Within transition-state theory on optB88-vdW//r2SCAN+rVV10, tetrakis(dimethylamido)hafnium adsorbed on a full inhibitor layer of HCOOH (bound by HCOOH → CHO2* + ½ H2; 7.6 per nm²), less one molecule per cell, on clean ruthenium (0001) surface (1.57 nm² supercell) (remark: not checked against measurements; with estimated vibrations) is found to have an Arrhenius activation energy of molecular desorption at 250 °C of 0.98 eV, a log10(k_des/s⁻¹) for molecular desorption at 150 °C of 7.4, a log10(k_des/s⁻¹) for molecular desorption at 250 °C of 9.7 and a log10(k_des/s⁻¹) for molecular desorption at 350 °C of 11.2.

the decomposition of surface-bound CH3NH2 to surface-bound CH3 and NH2 on aluminum-terminated RuAl(100) was studied in harmonic transition-state theory on optB88-vdW//rev-vdW-DF2 (remark: the same calculation in rev-vdW-DF2 missed its lab check on barriers), where its log10 of the reverse rate constant in s⁻¹ at 300 °C, per site at unit coverages equals -11.1 and its log10 of the fraction of gas-phase collisions with the surface that lead to reaction at 300 °C equals -7.7.

Within r2SCAN+rVV10, a free-standing (111) film of 5 cation layers cut from non-polar orthorhombic (Pbcn) Hf0.5Zr0.5O2 (indexed on a 4.9 × 5.7 × 5.2 Å cell, Hf and Zr in alternate planes, at +3% biaxial strain, bare) (remark: not checked against measurements; it may have no barrier to the lower form; only metastable) is found to have a CN_eff (cation layer 1 from the polarization's positive face) of 4.7, a CN_eff (cation layer 2 from the polarization's positive face) of 5.8, a CN_eff (cation layer 3 from the polarization's positive face) of 5.8, a CN_eff (cation layer 4 from the polarization's positive face) of 5.8 and a CN_eff (cation layer 5 from the polarization's positive face) of 4.7.

Within rev-vdW-DF2, the band of the Al-N stretch of NH2 bonded to Al and Hf (mixed with the motion of the slab's own bonds; one mode per cell) at the reacting site after the step N-H* + Hf(NMe2)4 → N-Hf(NMe2)3* + HNMe2 on AlN(10-10), with one NH2 on each top Al and one H on each top N (0.9 nm² cell) (remark: the product may have lower forms) is found to have a mean length of the bonds involved in the stretch of 1.884 angstrom.

CCN* dissociation into CN* and C* on the Al-terminated γ-TiAl(110) surface was studied in RPBE//rev-vdW-DF2 (remark: not checked against measurements), where its ΔE_rxn (species adsorbed separately) equals 0.25 eV.

the reaction ScHCp2* → ScCp2* + H* on Al/Sc-terminated Al3Sc(111) was studied in optB88-vdW//rev-vdW-DF2 (remark: the same calculation in rev-vdW-DF2 missed its lab check), where its forward barrier Ea,fwd, referenced to the adsorbed reactant equals 0.19 eV.

an isolated Mn⁰–As⁰ atom pair (energetically most favorable electronic state identified) was studied in scalar-relativistic r2SCAN, where its HOMO eigenvalue at an interatomic distance of 1.2 Å equals -4.12 eV, its HOMO eigenvalue at an interatomic distance of 1.3 Å equals -3.57 eV, its HOMO eigenvalue at an interatomic distance of 1.4 Å equals -4.05 eV, its HOMO eigenvalue at an interatomic distance of 1.5 Å equals -4.14 eV, its HOMO eigenvalue at an interatomic distance of 1.6 Å equals -4.22 eV and its HOMO eigenvalue at an interatomic distance of 1.8 Å equals -4.34 eV.

Within ωB97M-V/SMD//B3LYP-D4, ethylenediamine-assisted hydrolysis of the Si–Ge bond in SiH2(GeH3)-GeH3 (SiGe cluster model) in aqueous solution (3 added explicit waters, c(etchant) = 1 mol/L, along the associative path) (remark: this method missed its lab check; no saddle was found, so a constrained structure stands in for it) is found to have a ΔG‡(TS2) with respect to the separated reactants for Si–Ge bond scission at 25 °C of 53.4 kJ/mol.

Within LAK + defect scattering theory, an O interstitial defect in TiSi2 (titanium disilicide) (Cmcm, no. 63) (remark: not checked against measurements) is found to have a Tr(Δρ0)/(3c) (c → 0) of 40.6 μΩ cm per at.%.

Within r2SCAN ΔSCF on r2SCAN+rVV10 geometries, an O atom (in C12H27HfO3; bonded to C and Hf; accepting an H bond from N; one of 3 alike) of the adsorbed product of the step N-H* + Hf(OtBu)4 → N-Hf(OtBu)3* + tBuOH on NH2- and NH-covered beta-phase Si3N4(0001) (6.0 and 6.0 per nm², respectively) (surface concentration Γ = 0.67 nm⁻²) (remark: its lab check passed, but had no case like this; the product may have lower forms) is found to have an EB(O 1s) (adsorbate-free surface E_vac = 0, calibrated to one experimental line) of 534.92 eV.

Within rev-vdW-DF2, the surface dissociation step SiCl2I2* + * → SiCl2I* + I* on Ni/Si-terminated NiSi(111) (remark: this method missed its lab check) is found to have a forward barrier Ea,fwd, referenced to the adsorbed reactant of 0.09 eV and an apparent activation barrier, referenced to the gas-phase reactant of -0.58 eV.

Ag4Sb2Sr (R-3m, no. 166) (DFT-r2SCAN optimised crystal structure) was studied in HSE06, where its Sharvin conductance per unit area through the (0001) plane equals 0.0818 ×10¹⁵ S/m², its Sharvin conductance per unit area through the (10-10) plane equals 0.101 ×10¹⁵ S/m², its Sharvin conductance per unit area through the (11-20) plane equals 0.101 ×10¹⁵ S/m² and its Sharvin conductance per unit area through the (10-11) plane equals 0.102 ×10¹⁵ S/m².

A complex of an O-site vacancy and a H interstitial defect in α-alumina (R-3c, no. 167) (C1 geometry, q = -1) was studied in HSE06 at r2SCAN's lattice, where its shortest H–Al bond length at the defect equals 1.530 angstrom.

hydrogen atom replacing selenium in a free-standing GaSe monolayer was studied in rev-vdW-DF2 (remark: a lower bound, as the guest's own compounds aren't counted; not checked against measurements), where its neutral defect formation energy (Ga-rich, H from H2 gas) equals 1.78 eV and its neutral defect formation energy (Se-rich, H from H2 gas) equals 2.83 eV.

Within B3LYP-D4/C-PCM, the second transition state in the aqueous cleavage of the Si-O bond of SiF3-OSi(OH)3 (a cluster model of SiO2) by water (helped by NH4⁺) (3 further explicit waters, etchant at 1 mol/L, associative path; at this point: H transfer) is found to have an interatomic distance r(Si-O) for the bond to the departing group of 1.655 angstrom and a magnitude of the imaginary frequency ν‡ of 392 cm^-1.

a substrate-free ZrO2 film with a thickness of 12 cation layers, cut parallel to the (101) plane of the polar Pca21 crystal (polar axis ∥ c, H2O adsorbed on both sides (3 per side per 37 Å² cell), the positive side losing 1 H⁺ per cell to the negative side) was studied in r2SCAN on r2SCAN+rVV10 geometries (remark: not checked against measurements), where its surface energy per unit area (mean of both faces, relative to the crystal and free H2O at 0 K) equals -0.15 J/m^2, its E − E_ref (ref.: bulk monoclinic P21/c with isolated H2O at 0 K) equals 21.5 meV per cation and its polymorph energy of the bulk from which the slab was cut, measured from the monoclinic (P21/c) bulk equals 50.0 meV per cation.